Simulation summary

Task: estimate the r²SCAN result for La2Ni4ZnGe3 (space group P-4m2).
Answer: optical dielectric constant (real part, 633 nm) -4.4 and optical dielectric constant (imaginary part, 633 nm) 16

Task: estimate the r²SCAN result for NdAu3Al7 (space group R-3c).
Answer: optical dielectric constant (real part, 633 nm) 5.7 and optical dielectric constant (imaginary part, 633 nm) 32

Q: What does r²SCAN give for In2Ga3 (space group R-3m)?
A: The optical dielectric constant (real part, 633 nm) is -50 and the optical dielectric constant (imaginary part, 633 nm) is 20.

Q: What does r²SCAN give for SnZn2Ir4Hf (space group P4/mmm, tetragonal)?
A: The optical dielectric constant (real part, 633 nm) is 4.2 and the optical dielectric constant (imaginary part, 633 nm) is 19.

Q: What does r²SCAN give for Al2Pt3Sc (space group P63/mmc, hexagonal)?
A: The optical dielectric constant (real part, 633 nm) is 0.88 and the optical dielectric constant (imaginary part, 633 nm) is 14.

Task: estimate the r²SCAN result for Sn3Rh4Ca2 (space group Cmce, orthorhombic).
Answer: optical dielectric constant (real part, 633 nm) -6.2 and optical dielectric constant (imaginary part, 633 nm) 17

Q: What does r²SCAN give for Al2GaPt5 (space group Pbam, orthorhombic)?
A: The optical dielectric constant (real part, 633 nm) is -1.0 and the optical dielectric constant (imaginary part, 633 nm) is 29.

Task: estimate the r²SCAN result for TaWMo6 (space group P4/mmm).
Answer: optical dielectric constant (real part, 633 nm) -1.2 and optical dielectric constant (imaginary part, 633 nm) 28

Task: estimate the r²SCAN result for Ti2PdPt (space group Cmmm).
Answer: optical dielectric constant (real part, 633 nm) -5.4 and optical dielectric constant (imaginary part, 633 nm) 19

Q: What does r²SCAN give for Pt2AcSr (space group Amm2, orthorhombic)?
A: The optical dielectric constant (real part, 633 nm) is 5.6 and the optical dielectric constant (imaginary part, 633 nm) is 15.

Task: estimate the r²SCAN result for Ba3Ni2Sn7 (space group Cmmm).
Answer: optical dielectric constant (real part, 633 nm) -0.99 and optical dielectric constant (imaginary part, 633 nm) 16

Q: What does r²SCAN give for BiAu2Dy5 (space group I4/mcm, tetragonal)?
A: The optical dielectric constant (real part, 633 nm) is -2.3 and the optical dielectric constant (imaginary part, 633 nm) is 13.

Q: What does r²SCAN give for AlGaIrRh (space group P4mm, tetragonal)?
A: The optical dielectric constant (real part, 633 nm) is 4.1 and the optical dielectric constant (imaginary part, 633 nm) is 15.

Q: What does r²SCAN give for Ba2Mg3Cd (space group P63/mmc)?
A: The optical dielectric constant (real part, 633 nm) is -11 and the optical dielectric constant (imaginary part, 633 nm) is 13.

Q: What does r²SCAN give for Hf3ZrPd12 (space group P4/mmm)?
A: The optical dielectric constant (real part, 633 nm) is 34 and the optical dielectric constant (imaginary part, 633 nm) is 29.

Task: estimate the r²SCAN result for InPd2S3 (space group P-3m1, trigonal).
Answer: optical dielectric constant (real part, 633 nm) 5.9 and optical dielectric constant (imaginary part, 633 nm) 12